Calculated properties

At the GGA-PBEsol level, Rb2Cd2PBi in P4mm shows a c44 of 10.08 GPa, a Poisson's ratio (Voigt–Reuss–Hill average) of 0.257, a speed of sound (longitudinal, polycrystalline) of 2.674 km/s, a shear sound speed (polycrystalline) of 1.529 km/s and a Debye temperature from elastic constants of 161.4 K.

According to PET-OMat-S (machine-learned potential), In2B2Al3As7 in R3m has a c44 of 33.66 GPa, a Poisson's ratio (Voigt–Reuss–Hill average) of 0.279, a Vickers hardness HV from an empirical formula of 5.198 GPa, a speed of sound (longitudinal, polycrystalline) of 4.981 km/s, a shear sound speed (polycrystalline) of 2.757 km/s and a Debye temperature from elastic constants of 324.2 K.

At the r²SCAN level, In5AlSb3As3 in P3m1 shows a c44 of 23.35 GPa, a Poisson's ratio (Voigt–Reuss–Hill average) of 0.284, a Vickers hardness HV from an empirical formula of 3.912 GPa, a speed of sound (longitudinal, polycrystalline) of 4.013 km/s, a shear sound speed (polycrystalline) of 2.203 km/s and a Debye temperature from elastic constants of 233.1 K.

At the PET-OMAD-S (machine-learned potential) level, PtPd8 in I4/mmm shows a c44 of 68.25 GPa, a Poisson's ratio (Voigt–Reuss–Hill average) of 0.411, a speed of sound (longitudinal, polycrystalline) of 4.486 km/s, a shear sound speed (polycrystalline) of 1.743 km/s and a Debye temperature from elastic constants of 240.9 K.

According to r²SCAN, Na2TiN2 in P-3m1 (on the lattice of Cu2TiN2) (remark: doubtful: the result may have an error that comes from the set-up or the analysis) has a c44 of 57.71 GPa.

At the SevenNet-0 (machine-learned potential) level, MoIr3 in I4/mmm shows a c44 of 134.1 GPa, a Poisson's ratio (Voigt–Reuss–Hill average) of 0.371, a speed of sound (longitudinal, polycrystalline) of 4.792 km/s, a shear sound speed (polycrystalline) of 2.169 km/s and a Debye temperature from elastic constants of 296.7 K.

At the MACE-MPA-0 (machine-learned potential) level, LuLiO2 in P6_3/mmc shows a c44 of 1.55 GPa and a Poisson's ratio (Voigt–Reuss–Hill average) of 0.389.

At the PET-OMat-S (machine-learned potential) level, YRu2Cu3 in P6/mmm shows a c44 of 60.84 GPa, a Poisson's ratio (Voigt–Reuss–Hill average) of 0.347, a speed of sound (longitudinal, polycrystalline) of 4.808 km/s, a shear sound speed (polycrystalline) of 2.330 km/s and a Debye temperature from elastic constants of 312.6 K.

At the PET-OMat-S (machine-learned potential) level, Ag4CuAuTa2Te8 in I-4m2 shows a c44 of 10.81 GPa and a Poisson's ratio (Voigt–Reuss–Hill average) of 0.314.

According to PET-MAD-S 1.6 (machine-learned potential), ScAgO2 in P6_3/mmc (keeping the LuAgO2 lattice) has a c44 of 21.64 GPa, a Poisson's ratio (Voigt–Reuss–Hill average) of 0.276, a speed of sound (longitudinal, polycrystalline) of 5.196 km/s, a shear sound speed (polycrystalline) of 2.889 km/s and a Debye temperature from elastic constants of 383.5 K.

According to MACE-MPA-0 (machine-learned potential), Ca5Al4Sn in P4/mmm has a c44 of 40.91 GPa, a Poisson's ratio (Voigt–Reuss–Hill average) of 0.204, a speed of sound (longitudinal, polycrystalline) of 5.147 km/s, a shear sound speed (polycrystalline) of 3.139 km/s and a Debye temperature from elastic constants of 348.9 K.

According to PET-MAD-S 1.6 (machine-learned potential), Nb3Ru4Sn in R-3m (remark: doubtful: the cell is unstable against strain in DFT) has a c44 of 21.63 GPa, a Poisson's ratio (Voigt–Reuss–Hill average) of 0.430, a speed of sound (longitudinal, polycrystalline) of 4.583 km/s, a shear sound speed (polycrystalline) of 1.606 km/s and a Debye temperature from elastic constants of 215.8 K.